With PBEsol, we obtain for a neutral Y vacancy (V_Y) (next to 3 As and 3 Te) in Y8SbAs3Te4 (R-3m, #166) (supercell of 32 atoms) a N(E) within ~0.4 eV of EF of 0.305 states/eV per atom.